With r²SCAN+D3(BJ), we obtain for an As substitutional on P (AsP) in Rb2K2HgP2 [R-3m] (site fraction 1/8) a substitution energy of -0.24 eV.
With r²SCAN-L, we obtain for ThNiAl [P31m] a density of states within about 0.4 eV of the Fermi level of 0.590 states/eV per atom.
Calculations on a neutral Nb vacancy in NbMo3 [P4/mmm] (32-atom cell, Nb-rich) with GGA-PBEsol yield a formation energy of 4.43 eV.
With BEEF-vdW, we obtain for a (001) slab of Mg4Y3Cu2 (roughly 8 angstroms thick, using the ordered phase's crystallographic axes, outermost yttrium atoms replaced by scandium) a calculated band gap of 0.00 eV.
Calculations on a neutral Hf vacancy (5-fold site) in Hf2BN [Cmcm] (32-atom cell) with r²SCAN yield a mean outward shift of the defect site's first shell of neighbours of 0.099 Å and a largest shift of a host atom of 0.125 Å.
With DFT-LDA, we obtain for Ni2SnAs [Pmmn] a density of states within about 0.2 eV of the Fermi level of 0.547 states/eV per atom.
Calculations on a Si substitutional on Ga (SiGa) in InGaS2 [I4/mcm] (site fraction 1/8) with AM05 yield a density of states within about 0.4 eV of the Fermi level of 0.048 states/eV per atom.
Calculations on a Mo substitutional on Ru (MoRu) (site 5 of 5) in Ru5Ir2Ni3 [P3m1] (x_Mo = 20%) with HSE yield a density of states within about 0.4 eV of the Fermi level of 0.485 states/eV per atom, a spin polarisation near the Fermi level of -1.82 %, a net spin moment of the cell of 3.304 μB and a largest spin moment on one atom of 1.270 μB.
Calculations on the (10-10) surface of PdPtGe [P63mc] (7.1 Å thick layer) with PET-OMAD-S (machine-learned potential) yield a surface energy of 1.76 J/m2.
Calculations on the (100) surface of Nb8Ir [I4/mmm] (19.4 Å thick layer) with HSE yield a density of states within about 0.2 eV of the Fermi level of 0.729 states/eV per atom.
Calculations on MnZn3Te4 [P-42m] with mBEEF yield a calculated widest gap near the Fermi level of 1.609 eV and a calculated gap between filled and empty levels of 1.609 eV.
With HSE, we obtain for the (110) surface of B2CS [I-42d] (5.8 Å thick layer) an electron affinity of 3.90 eV.
With r²SCAN, we obtain for the (110) surface of Sc8RuCu2 [C2/m] (13.4 Å thick layer) a density of states within about 0.2 eV of the Fermi level of 0.899 states/eV per atom.
Calculations on Ta2NbWSi8 [P2/m] with OFR2 yield a density of states within about 0.4 eV of the Fermi level of 0.242 states/eV per atom.
Calculations on the (10-10) surface of K2MnGeF6 [R-3] (7.0 Å thick layer) with HSE12 yield a net magnetic moment of 0.50 μB/atom.
Calculations on a neutral Cu monovacancy (VCu) in TiIrCuAl [F-43m] (32-atom supercell, referenced to the pure elements) with r²SCAN yield a formation energy of 0.32 eV.
Calculations on the (11-20) surface of Hf2NiCu3Ga2 [P3m1] (10.3 Å film) with HSEsol yield a density of states within about 0.2 eV of the Fermi level of 0.448 states/eV per atom.
With r²SCAN, we obtain for a H substitutional on N (HN) (site 1 of 2) in Nb3CN2 [P21] (site fraction 1/8) a density of states within about 0.4 eV of the Fermi level of 0.344 states/eV per atom.
With GGA-PBEsol, we obtain for the (11-20) surface of LaRuCo2 [R3m] (8.3 Å film) a net magnetic moment of 0.54 μB/atom.
Calculations on a neutral Ga vacancy in CsGaSe2 [C2/c] (32-atom cell) with r²SCAN+D3(BJ) yield a net spin moment of the cell of 1 μB and a largest spin moment on one atom of 0.251 μB.
With DFT-LDA, we obtain for Ag2RhCl6 [R-3] a lowest optical phonon at the zone centre (negative if imaginary) of 40.73 cm⁻¹.
Calculations on the (010) surface of Cu2CdGeS3Se [Cm] (7.8 Å film) with DFT-LDA yield an electron affinity of 4.54 eV.
With HSE, we obtain for V substituting for Hf in a sheet of Hf3S4Se2 (1 in 12) an ionization energy of 6.55 eV.
With SOGGA, we obtain for Ti4RuNi3Si4 [Pm] a density of states within about 0.4 eV of the Fermi level of 0.700 states/eV per atom.